formula, case, method, remark, result
reaction Mo(C6H6)(CO)3* → Mo(cyclo[CCHCHCHCHCH])(CO)3* + H* on Mo(110), -, harmonic transition-state theory on r2SCAN+rVV10//rev-vdW-DF2, the same calculation in rev-vdW-DF2 missed its lab check on barriers; it probably has a faster way to split, "log10 of the forward rate constant in s⁻¹ (200 °C) 3.1; log10 of the forward rate constant in s⁻¹ (300 °C) 5.2; log10 of the forward rate constant in s⁻¹ (400 °C) 6.6; log10 of the backward rate constant in s⁻¹ (300 °C, per site at unit coverages) 0.0; log10 of the reaction probability per collision from the gas (300 °C) 0.0"
the reaction Co(acac)* → Co* + acac* on Co/Si-terminated CoSi(100), acac: acetylacetonate, harmonic transition-state theory on optB88-vdW//rev-vdW-DF2, "the same calculation in rev-vdW-DF2 missed its lab check on barriers; the saddle has no imaginary mode on a rigid slab; the barrier may be too low, as DFT didn't follow the whole path; a much lower path may exist", "log10 of the forward rate constant in s⁻¹ (200 °C) -0.9; log10 of the forward rate constant in s⁻¹ (300 °C) 1.8; log10 of the forward rate constant in s⁻¹ (400 °C) 3.8; log10 of the backward rate constant in s⁻¹ (300 °C, per site at unit coverages) 6.1"
elementary step CH3CHC(O)CHC* + * → CH2CHC(O)CHC* + H* on Ru(0001), -, harmonic transition-state theory on r2SCAN+rVV10//rev-vdW-DF2, the same calculation in rev-vdW-DF2 missed its lab check on barriers, "log10 of the forward rate constant in s⁻¹ (200 °C) 9.8; log10 of the forward rate constant in s⁻¹ (300 °C) 10.3; log10 of the forward rate constant in s⁻¹ (400 °C) 10.7; log10 of the backward rate constant in s⁻¹ (300 °C, per site at unit coverages) 4.7"
"W–(CH3)3CN bond cleavage in adsorbed W((CH3)3CN) on W(110), with both fragments staying adsorbed", -, harmonic transition-state theory on RPBE//rev-vdW-DF2, a bond is so stretched that an adsorbate may be little more than its pieces; a ligand is bound by another atom than usual; the saddle has no imaginary mode on a rigid slab; the path may not begin at the reactant's pose, log10 of the forward rate constant in s⁻¹ (200 °C) 3.8; log10 of the forward rate constant in s⁻¹ (300 °C) 5.3; log10 of the forward rate constant in s⁻¹ (400 °C) 6.3
the reaction cyclo[CCCHCHCHCH]* → cyclo[CCCCHCHCH]* + H* on Ir(211), -, harmonic transition-state theory on rev-vdW-DF2, this method missed its lab check on barriers, "log10 of the forward rate constant in s⁻¹ (200 °C) 3.7; log10 of the forward rate constant in s⁻¹ (300 °C) 5.4; log10 of the forward rate constant in s⁻¹ (400 °C) 6.6; log10 of the backward rate constant in s⁻¹ (300 °C, per site at unit coverages) 2.5"
reaction Ti(C6H6)2* → Ti(cyclo[CCHCHCHCHCH])(C6H6)* + H* on Si-terminated C54-TiSi2(111), -, harmonic transition-state theory on RPBE//rev-vdW-DF2, "the reactant is unbound in this method, so this means little", log10 of the forward rate constant in s⁻¹ (200 °C) 5.9; log10 of the forward rate constant in s⁻¹ (300 °C) 7.1; log10 of the forward rate constant in s⁻¹ (400 °C) 7.9
decomposition of chemisorbed or physisorbed SiCl3F to surface-bound SiCl3 and F on Ni/Si-terminated NiSi(111), -, harmonic transition-state theory on optB88-vdW//rev-vdW-DF2, "the same calculation in rev-vdW-DF2 missed its lab check on barriers; the path may rise further; only an estimate, as no saddle converged", "log10 of the forward rate constant in s⁻¹ (200 °C) 1.1; log10 of the forward rate constant in s⁻¹ (300 °C) 3.1; log10 of the forward rate constant in s⁻¹ (400 °C) 4.4; log10 of the backward rate constant in s⁻¹ (300 °C, per site at unit coverages) -7.8; log10 of the reaction probability per collision from the gas (300 °C) -9.1"
TaCl4* dissociation to TaCl3* + Cl* over ε-TaN(10-11) with N termination, -, harmonic transition-state theory on rev-vdW-DF2, this method missed its lab check on barriers, "log10 of the forward rate constant in s⁻¹ (200 °C) 10.7; log10 of the forward rate constant in s⁻¹ (300 °C) 11.0; log10 of the forward rate constant in s⁻¹ (400 °C) 11.3; log10 of the backward rate constant in s⁻¹ (300 °C, per site at unit coverages) 4.6"
SiF2CH3_ads → CH3_ads + SiF2_ads step on the Ru/Si-terminated surface of CsCl-type RuSi(110), -, harmonic transition-state theory on rev-vdW-DF2, this method missed its lab check on barriers, "log10 of the forward rate constant in s⁻¹ (200 °C) 2.1; log10 of the forward rate constant in s⁻¹ (300 °C) 3.9; log10 of the forward rate constant in s⁻¹ (400 °C) 5.2; log10 of the backward rate constant in s⁻¹ (300 °C, per site at unit coverages) 8.0"
"elementary step *H2O + *I → *HI + *OH on the Si-terminated RhSi(011) surface (MnP structure, b < a < c)", -, harmonic transition-state theory on RPBE//rev-vdW-DF2, a lower minimum lies just before the saddle; the saddle is mainly another motion than the bond's breaking, "log10 of the forward rate constant in s⁻¹ (200 °C, per site at unit coverages) 10.5; log10 of the forward rate constant in s⁻¹ (300 °C, per site at unit coverages) 10.7; log10 of the forward rate constant in s⁻¹ (400 °C, per site at unit coverages) 11.0"
the reaction TiCl4* + AlI2* → AlClI2* + TiCl3* on Al-terminated Al3Ti(110), -, harmonic transition-state theory on rev-vdW-DF2, this method missed its lab check on barriers; the saddle has no imaginary mode on a rigid slab; the program warned about an electronic state, "log10 of the forward rate constant in s⁻¹ (200 °C, per site at unit coverages) 8.1; log10 of the forward rate constant in s⁻¹ (300 °C, per site at unit coverages) 9.0; log10 of the forward rate constant in s⁻¹ (400 °C, per site at unit coverages) 9.6; log10 of the backward rate constant in s⁻¹ (300 °C, per site at unit coverages) 10.8"
reaction Mo(Cp)* → Mo* + (Cp)* on Mo/N-terminated β-Mo2N(001), -, harmonic transition-state theory on optB88-vdW//rev-vdW-DF2, "the same calculation in rev-vdW-DF2 missed its lab check on barriers; no saddle, and the path may rise further", "log10 of the forward rate constant in s⁻¹ (200 °C) 2.5; log10 of the forward rate constant in s⁻¹ (300 °C) 4.3; log10 of the forward rate constant in s⁻¹ (400 °C) 5.6; log10 of the backward rate constant in s⁻¹ (300 °C, per site at unit coverages) 11.6"
reaction Ir(acac)2* → Ir(CH3C(O)CHC(CH2)O)(acac)* + H* on Si-terminated IrSi(011) (axes b < a < c), acac: acetylacetonate, harmonic transition-state theory on r2SCAN+rVV10//rev-vdW-DF2, the same calculation in rev-vdW-DF2 missed its lab check on barriers, "log10 of the forward rate constant in s⁻¹ (200 °C) 7.8; log10 of the forward rate constant in s⁻¹ (300 °C) 8.5; log10 of the forward rate constant in s⁻¹ (400 °C) 9.0; log10 of the backward rate constant in s⁻¹ (300 °C, per site at unit coverages) 6.8"
elementary step *SiOC(CF3)(CHC(CF3)(O)) → *hfac + *Si over Rh(111), hfac: hexafluoroacetylacetonate, harmonic transition-state theory on rev-vdW-DF2, this method missed its lab check on barriers, "log10 of the forward rate constant in s⁻¹ (200 °C) 5.9; log10 of the forward rate constant in s⁻¹ (300 °C) 7.2; log10 of the forward rate constant in s⁻¹ (400 °C) 8.0; log10 of the backward rate constant in s⁻¹ (300 °C, per site at unit coverages) 9.5"
step from cyclo[CH2CHCHCH2CHCHCHCH]* and O* (initial state) to cyclo[CH2CHCHCHCHCHCHCH]* and OH* (final state) on the Cu(111) facet, -, harmonic transition-state theory on RPBE//rev-vdW-DF2, -, "log10 of the forward rate constant in s⁻¹ (200 °C, per site at unit coverages) 12.1; log10 of the forward rate constant in s⁻¹ (300 °C, per site at unit coverages) 12.3; log10 of the forward rate constant in s⁻¹ (400 °C, per site at unit coverages) 12.5; log10 of the backward rate constant in s⁻¹ (300 °C, per site at unit coverages) 6.6"
formation of cyclo[CH2CH2CHCHCH]* and H* from cyclo[CH2CH2CH2CHCH]* on the Ni(111) facet, -, harmonic transition-state theory on rev-vdW-DF2, this method missed its lab check on barriers, "log10 of the forward rate constant in s⁻¹ (200 °C) 10.4; log10 of the forward rate constant in s⁻¹ (300 °C) 10.9; log10 of the forward rate constant in s⁻¹ (400 °C) 11.2; log10 of the backward rate constant in s⁻¹ (300 °C, per site at unit coverages) 8.1; log10 of the reaction probability per collision from the gas (300 °C) 0.0"